DFT results

| Compound | Symmetry | Method | Average volume per atom [A^3/atom] |
|---|---|---|---|
| V$_6$GeAs | Pm$\bar{3}$ | r²SCAN+rVV10 | 13.1 |
| LaPdAs | P6$_3$/mmc | r2SCAN meta-GGA | 22.4 |